DFT results

## Pd8Si (I4/mmm)
SOGGA results
density of states within about 0.4 eV of the Fermi level: 0.971 states/eV per atom

## rhombohedral SrPd<sub>2</sub>Bi (R-3m, rhombohedral), P<sub>Bi</sub>, 1 out of 8
MS1 results
remark: doubtful: it includes the strain energy of another functional's geometry
substitution energy: 0.23 eV

## (311)-oriented L12 Fe<sub>3</sub>Ga surface, 4.3 Å thick film
HSE06 results
calculated band gap: 0.00 eV

## (100)-oriented monoclinic Au<sub>3</sub>Ag<sub>2</sub>In<sub>2</sub> surface (C2/m, monoclinic), 11.8 Å thick film
MS-PBEl results
density of states within about 0.2 eV of the Fermi level: 0.270 states/eV per atom

## (100)-oriented tetragonal Zr<sub>2</sub>AuAg surface (I4/mmm, tetragonal), 8.5 Å thick film
HSE06 results
remark: doubtful
density of states within about 0.2 eV of the Fermi level: 0.942 states/eV per atom

## In5PAs3Sb (Imm2)
HSE06 results
remark: doubtful: it includes the strain energy of another functional's geometry
formation energy: -0.31 eV per atom

## monoclinic In<sub>3</sub>Al<sub>4</sub>P<sub>6</sub>As (Cm, monoclinic), V<sub>In</sub><sup>×</sup> (site 3 of 3), 42-site supercell, all Δμ = 0 relative to the elemental phases
r²SCAN results
remark: doubtful
formation energy: 4.49 eV

## SrRuGa (P4/nmm), (101) surface, 7.5 Å film
r²SCAN results
remark: doubtful
density of states within about 0.2 eV of the Fermi level: 0.428 states/eV per atom